Calculations on the point defect Ge_La in A-type La2O3 (S = 1/2 center, net charge 0, symmetry ~C3v) with r2SCAN on HSE06 geometries (remark: this charge is never the stable one) yield a total germanium spin population of 0.43 electrons, a total lanthanum spin population of 0.07 electrons and a total oxygen spin population of 0.51 electrons.
Calculations on Ge on Si's site next to Ge on Si's site in beta-Si3N4 in P63/m (charge -1, spin 1/2, about C1 symmetry) with hybrid DFT (HSE06) (remark: this charge is never the stable one) yield a total germanium spin population of 0.35 electrons, a total nitrogen spin population of 0.49 electrons and a total silicon spin population of 0.16 electrons.